First-principles data

A N substitutional on O in ZrHfO4 in Pc (polar orthorhombic phase, Hf and Zr in alternate (001) planes, charge +2, spin 1/2, on the O site with 2 Hf and 1 Zr at a mean 2.11 Å, about C1 symmetry, nucleus: Zr with 6 O at 2.05 to 2.23 Å and 1 N at 2.22 Å, 2.22 Å from the atom with the most spin) was studied in PBEsol on HSE06 geometries, where its e²qQ/h (⁹¹Zr) equals 25.3 MHz and its ∫(ρ↑ − ρ↓) dV over the atom's Voronoi cell equals -0.007 electrons.
Within PBEsol on HSE06 geometries, a vacant O site adjacent to a N substitutional on O in m-ZrO2 (charge 0, spin 1/2, on the O site with 4 Zr at a mean 2.21 Å and the O site with 3 Zr at a mean 2.09 Å, about C1 symmetry, nucleus: Zr with 5 O at 2.06 to 2.29 Å and 1 N at 2.09 Å, 3.48 Å from the atom with the most spin) (remark: not checked against measurements; the sign means little, as η is near 1) is found to have an e²qQ/h (⁹¹Zr) of 43.1 MHz.